Zn2ZrO4 (Imma) / HISS / computed band gap 4.83 eV
ordered Sn0.25Si0.25Ge0.5 (P-4m2, tetragonal), -2.25% (001) biaxial strain, out-of-plane dimension fixed / HSE / computed smallest direct gap 0.951 eV